formula; case; method; remark; excess specific resistance relative to the clean boundary [fΩ m²]; Sharvin-corrected specific resistance [fΩ m²]; mean electron reflection probability [%]; ballistic Landauer conductance per unit area [×10¹⁵ S/m²]
C at the Σ5 twist boundary on the (001) plane of bcc W; interstitial, 1.0 solute atoms per nm²; PBEsol with spin–orbit coupling + Landauer transport; "the same calculation in r2SCAN missed its lab check on pure metals' clean boundaries; may not be converged"; -0.32; 1.93; 61.1; 0.3170